Simulation summary

DD-PBE0 on HSE06 geometries run on monoclinic HfO2 [P21/c], C on O's site next to S on O's site, charge -1, spin 1/2, on the O site with 4 Hf at a mean 2.20 Å and the O site with 3 Hf at a mean 2.08 Å, about C1 symmetry, nucleus: Hf with 5 O at 2.04 to 2.35 Å, 1 C at 2.17 Å and 1 S at 2.54 Å, 2.17 Å from the atom with the most spin (remark: this charge is never the stable one) finished: site spin magnetisation (Voronoi-cell integration) = 0.021 electrons
r²SCAN on HSE06 geometries run on 4H-SiC [P63mc, No. 186], Rh_Si, 4H polytype, charge -2, spin 3/2, on the hexagonal site of Si, about C3v symmetry, nucleus: C with 4 Si at 1.87 to 1.91 Å, 4.79 Å from the atom with the most spin, mean of 3 alike finished: site spin magnetisation (Voronoi-cell integration) = 0.013 electrons